DFT results

amorphous Si3N4 with 4.3 NH2 and 4.3 NH per nm², surface N atom (bonded to 2 H and Si, and to B of the adsorbate; 0.9 Å below the adsorbate-free surface's top heavy atom) beside reacted B2H6 (rearranged), coverage 0.86 per nm² by r2SCAN on r2SCAN+rVV10 geometries (remark: one small patch, and a learned potential made the glass; the surface is metastable, as it has a lower form; other products may be lower) → ground-state QTAIM charge of N -1.66 e, final-state partial charge on N from Bader analysis, including the charge of the core hole -1.47 e